Calculations on ZrSrBaS4 (space group I4mm) with r2SCAN+rVV10 yield a distance to the next valence band of 0.20 eV.
With r²SCAN, we obtain for Zn3AgBa2 (space group Cm) an electrons per atom (filled shells, Ba 5p) of 6.0, a band centre from the Fermi level (filled shells, Ba 5p) of -14.01 eV, an electrons per atom (filled shells, Ag 4d) of 9.9, a band centre from the Fermi level (filled shells, Ag 4d) of -4.92 eV, an electrons per atom (filled shells, Zn 3d) of 10 and a band centre from the Fermi level (filled shells, Zn 3d) of -7.28 eV.